First-principles data

revPBE+D3 gives delafossite CuInO2 (R-3m) a computed band gap of 0.41 eV.
AM05 gives TaWMoRu (F$\bar{4}$3m) a computed band gap of 0.00 eV.